{"compound": "Sc(N(CH3)2)3 adsorbed on Al/Sc-terminated Al3Sc(111) precovered with 5.4 C2H5 per nm²", "system": "2.03 nm² cell", "method": "rev-vdW-DF2", "r_max(Sc–N), adsorbate-internal bonds [Å]": 2.03, "C–N bond distance in the adsorbate [Å]": 1.45}